First-principles data

compound, symmetry, system, functional, result
tetragonal Mo1 Pd1 Zn2, "P4/mmm, tetragonal", -, hybrid DFT (HSE06), DOS within ~0.2 eV of E_F 0.411 states/eV per atom; average band velocity magnitude at E_F 6.229 10⁵ m/s; Hill-averaged shear modulus G_H 59.94 GPa; aggregate Young's modulus Y (VRH) 160.6 GPa; elastic constant C11 304.4 GPa; elastic constant C12 80.54 GPa
trigonal Al2 B1, "P-3m1, trigonal", on the lattice of Al2C, HSE06+D3(BJ), DOS within ~0.2 eV of E_F 0.293 states/eV per atom; average band velocity magnitude at E_F 10.08 10⁵ m/s
1T-HfTe2, P-3m1, at 1 GPa, HSE06+D3(BJ), DOS within ~0.2 eV of E_F 0.193 states/eV per atom; average band velocity magnitude at E_F 5.011 10⁵ m/s
tetragonal Nb2 W1, "I4/mmm, tetragonal", -, WC, DOS within ~0.2 eV of E_F 0.994 states/eV per atom; average band velocity magnitude at E_F 5.187 10⁵ m/s